Computed values

| compound | space group | theory | formation enthalpy [eV atom⁻¹] |
|---|---|---|---|
| Cs2S2O6 (cesium dithionate) | P6_3mc | r2SCAN+rVV10 | -1.83 |